Q: What does r2SCAN meta-GGA give for an O atom (bonded to 1 In, 1 Ga and 1 Zn; 3.59 Å from the defect) at interstitial H (charge +1; as a hydroxyl; nearest metals Zn at 2.3 Å, Ga at 2.3 Å, Zn at 2.8 Å, Ga at 2.9 Å and Ga at 3.0 Å) in amorphous phase of In-Ga-Zn-O with 1:3:2 cation stoichiometry (remark: not checked against measurements; a learned potential made the glass; includes a lasting rearrangement of the glass; without the cell's charged background, about 0.2 eV higher per unit of positive charge; with the core hole its sign may differ)?
A: The ΔEB(O 1s, initial state) with respect to the pristine-film O average is -0.14 eV and the initial-state O 1s core-level shift (CLS) from the same atom's binding energy in the pristine structure is -0.06 eV.

Q: What does r2SCAN meta-GGA give for an O atom (bonded to 3 Ga; to 2 Ga without the defect; 3.96 Å from the defect) at an O vacancy holding one H (charge +1; as H on metal; the missing O was bonded to 3 Ga; nearest metals Ga at 1.8 Å, Ga at 2.0 Å, Ga at 2.1 Å, Ga at 3.1 Å and Ga at 3.6 Å) in amorphous In-Ga-O with In:Ga = 1:5 (remark: not checked against measurements; a learned potential made the glass; without the cell's charged background, about 0.2 eV higher per unit of positive charge; with the core hole its sign may differ)?
A: The ΔEB(O 1s, initial state) with respect to the pristine-film O average is -0.33 eV and the initial-state O 1s core-level shift (CLS) from the same atom's binding energy in the pristine structure is 0.07 eV.

Q: What does r2SCAN meta-GGA give for an O atom (bonded to 3 In; 3.64 Å from the defect) at interstitial H (charge -1; as a hydroxyl; nearest metals Ga at 2.3 Å, In at 2.7 Å, Zn at 2.7 Å, In at 2.9 Å and In at 3.0 Å) in amorphous phase of In-Ga-Zn-O with 2:1:3 cation stoichiometry (remark: not checked against measurements; a learned potential made the glass; the structure isn't a minimum in HSE06; it may ionize in a larger cell; metals trap two of the electrons, and in HSE06 such forms are almost never as stable as charge +1; without the cell's charged background, about 0.2 eV higher per unit of positive charge; with the core hole its sign may differ)?
A: The ΔEB(O 1s, initial state) with respect to the pristine-film O average is -0.33 eV and the initial-state O 1s core-level shift (CLS) from the same atom's binding energy in the pristine structure is 0.07 eV.

Q: What does r2SCAN meta-GGA give for an O atom (bonded to 1 In and 3 Zn; 2.78 Å from the defect) at interstitial H (charge +1; as a hydroxyl; nearest metals In at 2.7 Å, Zn at 2.7 Å, In at 2.8 Å, In at 2.9 Å and In at 3.2 Å) in amorphous In-Zn-O with In:Zn = 5:1 (remark: not checked against measurements; a learned potential made the glass; includes a lasting rearrangement of the glass; without the cell's charged background, about 0.2 eV higher per unit of positive charge; with the core hole its sign may differ)?
A: The ΔEB(O 1s, initial state) with respect to the pristine-film O average is -0.25 eV and the initial-state O 1s core-level shift (CLS) from the same atom's binding energy in the pristine structure is -0.34 eV.

Task: estimate the r2SCAN meta-GGA result for an O atom (bonded to 3 Ga; 3.74 Å from the defect) at interstitial H (charge +1; as a hydroxyl; nearest metals Ga at 2.3 Å, Ga at 2.4 Å, Ga at 2.7 Å, Ga at 2.9 Å and Ga at 3.1 Å) in amorphous Ga-Zn-O with Ga:Zn = 5:1 (remark: not checked against measurements; a learned potential made the glass; without the cell's charged background, about 0.2 eV higher per unit of positive charge; with the core hole its sign may differ).
Answer: ΔEB(O 1s, initial state) with respect to the pristine-film O average 0.53 eV and initial-state O 1s core-level shift (CLS) from the same atom's binding energy in the pristine structure 0.07 eV

Task: estimate the r2SCAN meta-GGA result for an O atom (bonded to 1 Ga and 3 Zn; 3.86 Å from the defect) at an O vacancy holding one H (charge +1; as H on metal; the missing O was bonded to 1 Ga and 2 Zn; nearest metals Zn at 1.7 Å, Zn at 1.9 Å, Ga at 2.4 Å, Zn at 2.8 Å and Zn at 2.8 Å) in amorphous Ga-Zn-O with Ga:Zn = 1:5 (remark: not checked against measurements; a learned potential made the glass; without the cell's charged background, about 0.2 eV higher per unit of positive charge; with the core hole its sign may differ).
Answer: ΔEB(O 1s, initial state) with respect to the pristine-film O average -0.46 eV and initial-state O 1s core-level shift (CLS) from the same atom's binding energy in the pristine structure -0.01 eV

Task: estimate the r2SCAN meta-GGA result for an O atom (bonded to 2 In and 1 Ga; 3.69 Å from the defect) at an O vacancy with one H 2.1 Å away (charge -1; as H on metal; the missing O was bonded to 2 Ga and 1 Zn; the metals nearest to the vacant site are Ga at 1.4 Å, Ga at 1.4 Å, Zn at 1.9 Å, Ga at 3.8 Å and In at 3.8 Å) in InGaZnO₄ (amorphous, low density, 5.24 g/cm³) (remark: not checked against measurements; a learned potential made the glass; metals trap two of the electrons, and in HSE06 such forms are almost never as stable as charge +1; without the cell's charged background, about 0.2 eV higher per unit of positive charge; with the core hole its sign may differ).
Answer: ΔEB(O 1s, initial state) with respect to the pristine-film O average 0.24 eV and initial-state O 1s core-level shift (CLS) from the same atom's binding energy in the pristine structure -0.07 eV

Q: What does r2SCAN meta-GGA give for an O atom (bonded to 2 Ga and 1 Zn; 3.94 Å from the defect) at an O vacancy holding two H (charge +2; as one H on metal and a hydroxyl; the missing O was bonded to 2 Ga and 1 Zn; nearest metals Ga at 1.7 Å, Ga at 1.9 Å, Zn at 2.3 Å, Zn at 2.7 Å and Ga at 3.4 Å) in amorphous Ga-Zn-O with Ga:Zn = 1:1 (remark: not checked against measurements; a learned potential made the glass; without the cell's charged background, about 0.2 eV higher per unit of positive charge; with the core hole its sign may differ)?
A: The ΔEB(O 1s, initial state) with respect to the pristine-film O average is 0.20 eV and the initial-state O 1s core-level shift (CLS) from the same atom's binding energy in the pristine structure is -0.03 eV.

Q: What does r2SCAN meta-GGA give for an O atom (bonded to 4 Zn; 3.39 Å from the defect) at an O vacancy holding one H (charge -1; as H on metal; the missing O was bonded to 4 Zn; nearest metals Zn at 1.7 Å, Zn at 2.0 Å, Zn at 2.3 Å, Zn at 2.7 Å and Zn at 3.3 Å) in amorphous Ga-Zn-O with Ga:Zn = 1:2 (remark: not checked against measurements; a learned potential made the glass; it may ionize in a larger cell; metals trap two of the electrons, and in HSE06 such forms are almost never as stable as charge +1; includes a lasting rearrangement of the glass; without the cell's charged background, about 0.2 eV higher per unit of positive charge; with the core hole its sign may differ)?
A: The ΔEB(O 1s, initial state) with respect to the pristine-film O average is -0.46 eV and the initial-state O 1s core-level shift (CLS) from the same atom's binding energy in the pristine structure is -0.35 eV.

Task: estimate the r2SCAN meta-GGA result for an O atom (bonded to 2 In and 1 Ga; 3.24 Å from the defect) at an O vacancy with one H 2.9 Å away (charge -1; as H on metal; the missing O was bonded to 2 In, 1 Ga and 1 Zn; the metals nearest to the vacant site are In at 1.4 Å, Ga at 1.7 Å, In at 2.5 Å, Zn at 2.5 Å and In at 3.6 Å) in amorphous phase of In-Ga-Zn-O with 3:1:1 cation stoichiometry (remark: not checked against measurements; a learned potential made the glass; metals trap two of the electrons, and in HSE06 such forms are almost never as stable as charge +1; without the cell's charged background, about 0.2 eV higher per unit of positive charge; with the core hole its sign may differ).
Answer: ΔEB(O 1s, initial state) with respect to the pristine-film O average -0.07 eV and initial-state O 1s core-level shift (CLS) from the same atom's binding energy in the pristine structure -0.34 eV

Q: What does r2SCAN meta-GGA give for an O atom (bonded to 2 Ga and 1 Zn; 2.90 Å from the defect) at interstitial H (charge -1; as H on metal; nearest metals Ga at 1.5 Å, Zn at 2.2 Å, Ga at 2.7 Å, Ga at 3.2 Å and Zn at 3.7 Å) in amorphous Ga-Zn-O with Ga:Zn = 2:1 (remark: not checked against measurements; a learned potential made the glass; usually not the lowest form at this charge; without the cell's charged background, about 0.2 eV higher per unit of positive charge; with the core hole its sign may differ)?
A: The ΔEB(O 1s, initial state) with respect to the pristine-film O average is 0.36 eV and the initial-state O 1s core-level shift (CLS) from the same atom's binding energy in the pristine structure is 0.07 eV.

Task: estimate the r2SCAN meta-GGA result for an O atom (bonded to 2 In and 2 Zn; 2.53 Å from the defect) at interstitial H (charge -1; as H on metal; nearest metals Zn at 1.7 Å, In at 1.9 Å, Zn at 2.5 Å, Ga at 2.9 Å and In at 3.2 Å) in amorphous phase of In-Ga-Zn-O with 5:1:3 cation stoichiometry (remark: not checked against measurements; a learned potential made the glass; usually not the lowest form at this charge; without the cell's charged background, about 0.2 eV higher per unit of positive charge; with the core hole its sign may differ).
Answer: ΔEB(O 1s, initial state) with respect to the pristine-film O average -0.12 eV and initial-state O 1s core-level shift (CLS) from the same atom's binding energy in the pristine structure -0.36 eV

Task: estimate the r2SCAN meta-GGA result for an O atom (bonded to 1 In, 1 Ga and 1 Zn; to 1 In, 1 Ga and 2 Zn without the defect; 2.29 Å from the defect) at an O vacancy holding one H (charge -1; as H on metal; the missing O was bonded to 2 Ga and 2 Zn; nearest metals Zn at 1.3 Å, Ga at 1.9 Å, Ga at 2.4 Å, Zn at 2.5 Å and Zn at 2.9 Å) in amorphous phase of In-Ga-Zn-O with 1:1:4 cation stoichiometry (remark: not checked against measurements; a learned potential made the glass; metals trap two of the electrons, and in HSE06 such forms are almost never as stable as charge +1; without the cell's charged background, about 0.2 eV higher per unit of positive charge; with the core hole its sign may differ).
Answer: ΔEB(O 1s, initial state) with respect to the pristine-film O average -0.41 eV and initial-state O 1s core-level shift (CLS) from the same atom's binding energy in the pristine structure -0.33 eV

Q: What does r2SCAN meta-GGA give for an O atom (bonded to 3 In and 1 Zn; 2.75 Å from the defect) at interstitial H (charge +1; as a hydroxyl; nearest metals Zn at 2.3 Å, In at 2.5 Å, In at 2.5 Å, In at 2.7 Å and In at 2.8 Å) in amorphous In-Zn-O with In:Zn = 1:3 (remark: not checked against measurements; a learned potential made the glass; without the cell's charged background, about 0.2 eV higher per unit of positive charge; with the core hole its sign may differ)?
A: The ΔEB(O 1s, initial state) with respect to the pristine-film O average is 0.05 eV and the initial-state O 1s core-level shift (CLS) from the same atom's binding energy in the pristine structure is 0.41 eV.

Task: estimate the r2SCAN meta-GGA result for an O atom (bonded to 1 In and 3 Zn; 3.97 Å from the defect) at interstitial H (charge +1; as a hydroxyl; nearest metals Zn at 2.4 Å, Zn at 2.5 Å, Zn at 2.6 Å, In at 2.7 Å and Zn at 3.0 Å) in amorphous In-Zn-O with In:Zn = 1:2 (remark: not checked against measurements; a learned potential made the glass; without the cell's charged background, about 0.2 eV higher per unit of positive charge; with the core hole its sign may differ).
Answer: ΔEB(O 1s, initial state) with respect to the pristine-film O average 0.03 eV and initial-state O 1s core-level shift (CLS) from the same atom's binding energy in the pristine structure 0.02 eV

Task: estimate the r2SCAN meta-GGA result for an O atom (bonded to 2 In and 1 Ga; 3.72 Å from the defect) at an O vacancy (charge +2; the missing O was bonded to 4 In; nearest metals In at 2.2 Å, In at 2.4 Å, In at 2.6 Å, Ga at 2.7 Å and In at 2.8 Å) in amorphous phase of In-Ga-Zn-O with 2:3:1 cation stoichiometry (remark: not checked against measurements; a learned potential made the glass; without the cell's charged background, about 0.2 eV higher per unit of positive charge; with the core hole its sign may differ).
Answer: ΔEB(O 1s, initial state) with respect to the pristine-film O average -0.14 eV and initial-state O 1s core-level shift (CLS) from the same atom's binding energy in the pristine structure 0.02 eV